Simulation summary

According to PBE, rock-salt HfN (Fm-3m) has a lattice parameter a of 4.535 Å. In experiments on it, a = 4.525 Å (rock-salt).

At the PBE+D3(BJ) level, WMoS3Te (P-6m2, hexagonal) shows a lattice parameter a of 3.226 Å and a c of 25.08 Å.

According to PBE, YSc4N5 (R-3m, rhombohedral) has a lattice parameter a of 3.248 Å and a c of 39.77 Å.

According to r2SCAN, Sn2PbTe3 (C2/m, monoclinic) has a lattice parameter a of 7.864 Å, a b lattice parameter of 4.543 Å, a c of 11.14 Å, a density ρ of 6.903 g/cm3, a nearest-neighbor distance averaged over all atoms of 3.201 Å and an average bond length from Pb to its 6 closest atoms of 3.259 Å.

According to PBEsol, an isolated sheet of TaSe2 has a lattice parameter a of 3.423 Å, a nearest-neighbor distance averaged over all atoms of 2.587 Å, a distance between the outermost atomic planes of 3.339 Å and an average bond length from Ta to its 6 closest atoms of 2.587 Å.

According to PBE, RbLuOS (R3m, rhombohedral) has a lattice parameter a of 3.683 Å and a c of 21.59 Å.

At the PBEsol level, TaSi2 (I4/mmm, tetragonal) shows a lattice parameter a of 3.259 Å, a c of 8.168 Å, a density ρ of 9.078 g/cm3, a nearest-neighbor distance averaged over all atoms of 2.670 Å and a min. internuclear distance of 2.663 Å. Experimentally, TaSi2 (hexagonal, P6222) has a density of 9.14 g/cm³ (theoretical density).

According to PBEsol, ZnTe (P6422, hexagonal) has a lattice parameter a of 4.254 Å and a c of 9.555 Å.

At the PBE+D3(BJ) level, Ga3SeS2 (C2/m) shows a lattice parameter a of 19.06 Å, a b lattice parameter of 3.676 Å, a c of 8.071 Å, a density ρ of 4.282 g/cm3, a nearest-neighbor distance averaged over all atoms of 2.380 Å and a cell angle beta (conventional cell) of 105.0 deg.

According to PBEsol, N_{C} (site 2 of 3) in moissanite-6H (SiC) (1/24 substitution) has a lattice parameter a of 3.077 Å, a c of 15.08 Å, an average distance from the dopant site to its 4 nearest neighbors of 1.916 Å and a ΔV_atom/V_atom of -0.466 %.

According to r2SCAN, Ba2SnPbO6 (I4/m, tetragonal) has a lattice parameter a of 5.931 Å, a c of 8.484 Å, a density ρ of 7.751 g/cm3, a nearest-neighbor distance averaged over all atoms of 2.223 Å and a min. internuclear distance of 2.064 Å.

At the PBEsol level, ZnCo2S4 (Fd-3m, cubic) shows a lattice parameter a of 9.485 Å.

According to rVV10, WMoS2Te2 (P-6m2, hexagonal) ((0001) biaxial strain ε∥ = -1.6%, ordered-cell indexing) has a lattice parameter a of 3.344 Å and a c of 13.43 Å.

At the PBEsol level, a (001)-cut slab of SnSb (~9 Å thick) shows a lattice parameter a of 4.306 Å, a nearest-neighbor distance averaged over all atoms of 2.972 Å and a distance between the outermost atomic planes of 6.012 Å.

At the PBE level, NiAgIn3 (P3m1) shows a lattice parameter a of 4.643 Å, a c of 5.535 Å, a density ρ of 8.212 g/cm3, a nearest-neighbor distance averaged over all atoms of 2.739 Å and a min. internuclear distance of 2.713 Å.

At the PBE level, ordered NiSe0.5S0.5 (P-6m2, hexagonal) shows a lattice parameter a of 3.569 Å, a c of 5.246 Å, a density ρ of 6.554 g/cm3, a nearest-neighbor distance averaged over all atoms of 2.429 Å and a min. internuclear distance of 2.415 Å.